DFT results

compound; space group; system; method; remark; result
HfZr3Ge4Sb4; I4mm; -; r²SCAN; -; volume 21.1 Å³ per atom
In2Al3Sb5; I-4m2; -; r²SCAN; -; "transverse speed of sound in a polycrystal 2.409 km/s; elastic Debye temperature 252.2 K"
KBaSrLa3Ca6; I4mm; -; SOGGA; -; volume 43.2 Å³ per atom
In5ScN6; P31m; -; GW (G₀W₀@HSE06); -; calculated band gap 1.67 eV
HfTiNbGe; P4mm; on the lattice of HfTiNbSn; PBEsol; -; "density of states within about 0.2 eV of the Fermi level 0.814 states/eV per atom; mean Fermi velocity 3.120 10⁵ m/s"
TlCdFCl2; P21/m; -; HSE06+BSE; -; "binding energy of the lowest direct exciton 0.726 eV; refractive index at 589 nm with excitons 2.094"
MgRuGa; Cmcm; -; r²SCAN-L; -; formation energy -0.24 eV per atom
SrPd2GaP; I4mm; -; r²SCAN; -; density of states within about 0.2 eV of the Fermi level 0.529 states/eV per atom
CrB; Cmcm; +1.2% [100]/[010] shear strain; PBEsol; -; lowest optical phonon at the zone centre (negative if imaginary) 285.4 cm⁻¹
CaCo2O6; P-31m; uniaxial strain ∥ [11-20]: +2.25%; HSE06; -; net magnetic moment 0.44 μB per atom
ScZrN; P3m1; -; PBEsol; -; formation energy -1.33 eV per atom
FeSi-type RuSi; P213; uniaxial strain ∥ [001]: +3%; HSE06; without LO-TO splitting; highest zone-center phonon frequency 457 cm⁻¹